1. L12 LaPd3 (Pm-3m), (111) surface: the study of adsorption in the RPA (on RPBE's orbitals and structures) RPA energy of atop CO relative to its most stable non-atop site 0.13 eV
2. alpha-PtO₂ (P3̄m1, #164): optB86b-vdW density 10.71 g cm⁻³, signed distance to the hull of all other phases (positive above) 45 meV atom⁻¹ [experiment: density 10.2 g/cm³]
3. Zr₇N₈ (C2/m, #12): r2SCAN+rVV10 density 6.61 g cm⁻³, signed distance to the hull of all other phases (positive above) 1 meV atom⁻¹, E_coh per atom 7.31 eV per atom, D(EF) 0.20 per eV per atom
4. PbZrO₄ (P2/c, #13): HSE06 computed band gap 3.27 eV
5. Pd5ZnSe (P4/mmm): r2SCAN ΔHf -0.34 eV per atom
6. BaMo₃Se₃ (P6₃/m, #176), neutral vacant selenium site (VSe), at the Se-rich extreme: r2SCAN ΔEf 3.55 eV
7. TiNbSbO6 (P-1): r2SCAN electron polaron level below the CBM 0.72 eV, energy gain on self-trapping of an excess electron 0.28 eV, self-trapping energy of a metal- or metalloid-centered electron polaron 0.28 eV
8. Fe₁₀OF₁₉(001) (Amm2, #38): r2SCAN+U (remark: may be polar) γ_surf 0.66 J m⁻²
9. Y₄ZrRh₅ (P4/mmm, #123): r2SCAN ΔHf -0.87 eV per atom
10. HfZr4N (C2/c), (21-1) surface: r2SCAN γ_surf 2.01 J m⁻²
11. Rb2ZrBr6 (Fm-3m): r2SCAN+rVV10 G-modulus 9 GPa, tensile modulus 23 GPa
12. wurtzite LiI: r2SCAN+rVV10 net magnetization 0.00 μB/atom
13. Fe₇Ni₂(123̄3) (P3̄m1, #164): r2SCAN γ_surf 2.55 J m⁻²
14. Ti₅N₂ (C2/c, #15), interstitial copper (Cuᵢ): r2SCAN Cu binding energy (one added atom) -1.97 eV, effective volume of one added copper atom 14.2 Å³, change in total magnetization of the cell upon insertion of one Cu atom 0.00 Bohr magnetons
15. CrP₃O₉(101̄2) (P6̄c2, #188): r2SCAN+U (remark: may be polar) γ_surf 0.93 J m⁻²
16. ZnInGeAs3 (C2221), (031) surface: r2SCAN γ_surf 0.66 J m⁻²
17. La₇Ir₅ (C2/m, #12): r2SCAN net magnetization 0.00 μB/atom
18. γ-Pb₃V₂O₈(101̄1), another termination: r2SCAN (remark: perhaps lowered by a distortion) γ_surf 0.59 J m⁻²
19. CaSn₄Te₅(110) (I4/mmm, #139): r2SCAN+rVV10 (remark: about 0.8 eV more on a face of like energy) electron affinity Eea calculated with a semilocal XC functional 3.58 eV, ionization energy (IE) calculated with a semilocal XC functional 3.98 eV
20. NbMoC(110) (Fdd2, #43): r2SCAN work function φ 3.60 eV
21. Ag5Hg (Cmmm), (001) surface: r2SCAN+rVV10 γ_surf 1.19 J m⁻²
22. Na2Pd3Tl (R-3m): r2SCAN G-modulus 33 GPa, tensile modulus 86 GPa
23. Ba₂SrWO₆ (C2/m, #12): r2SCAN+rVV10 density 6.81 g cm⁻³, signed distance to the hull of all other phases (positive above) -34 meV atom⁻¹, E_coh per atom 6.25 eV per atom
24. S (P3₂21, #154): DD-RSH-CAM computed lowest direct band-to-band transition energy minus band gap in DD-RSH-CAM 0.19 eV
25. Mn3Ga2O8 (C2/m): r2SCAN+U+rVV10 ΔHf -2.02 eV per atom
26. SrLa₂WO₇ (P2₁/c, #14): r2SCAN+rVV10 density 6.86 g cm⁻³, signed distance to the hull of all other phases (positive above) 125 meV atom⁻¹, E_coh per atom 6.73 eV per atom
27. Li₂TcCl₆ (R3̄, #148): r2SCAN+rVV10 bulk modulus 19 GPa
28. Mn₂VGe(210) (Fm3̄m, #225): r2SCAN+rVV10 work function φ 4.06 eV
29. L21 TbPd₂Sn(210): r2SCAN γ_surf 1.26 J m⁻²
30. Zr₆Ni₂N(203) (C2/m, #12), ISPIN = 1: r2SCAN γ_surf 1.89 J m⁻²
31. Na₂Sr₆Ni (Fm3̄m, #225): r2SCAN ΔHf 0.02 eV per atom
32. Si₃As₄ (I4̄2m, #121), neutral vacant silicon site (VSi): r2SCAN net moment change per monovacancy (ΔM_vac) 0.00 Bohr magnetons